Simulation summary

## Sc2AlGaN4 in Pm, 3/3 superlattice
HSE06 results
median energy of the optical transitions: 7.461 eV